First-principles data

| Formula | Space group | System | Method | Result |
|---|---|---|---|---|
| monoclinic scandium chromium carbide Sc2CrC2 | C2/m | manganese at the chromium position (Mn_Cr), substituted fraction x = 1/6 | DFT-r2SCAN | lattice parameter a 10.24 angstrom; length of lattice vector b 4.694 angstrom; unit-cell parameter c 6.225 angstrom; average of the 3 shortest interatomic distances from the doping site 1.855 angstrom; volumetric strain based on volume per atom -0.339 % |
| rhombohedral Ti7VCN7 | R3m | - | DFT-r2SCAN | lattice parameter a 2.991 angstrom; unit-cell parameter c 58.52 angstrom |
| tetragonal MnRhAsO | P4/nmm | nitrogen at the oxygen position (N_O), substituted fraction x = 1/8 | DFT-r2SCAN | lattice parameter a 3.944 angstrom; unit-cell parameter c 8.920 angstrom; average of the 4 shortest interatomic distances from the doping site 1.962 angstrom; volumetric strain based on volume per atom -0.455 % |
| Pb5CdSe3Te3 | Pmm2 | - | DFT-r2SCAN | lattice parameter a 4.438 angstrom; length of lattice vector b 6.298 angstrom; unit-cell parameter c 13.43 angstrom |